DFT results

Within r2SCANh, MoCd₇Sn₈Sb₈As₈ (P1) is found to have a magnetic moment per atom of 0.00 Bohr magnetons per atom.
K₂CuCl₃ (Pnma) was studied in hybrid DFT (HSE06), where its calculated lowest direct bandgap equals 3.96 eV.